compound; space group; system; method; enthalpy of solution of Si [eV]; ΔH_sol(Si) at saturation [eV]; change in supercell volume due to one Si atom [Å3]
Co7Fe3; C2/m; dilute Si dopant; r²SCAN; -0.94; 0.28; -0.8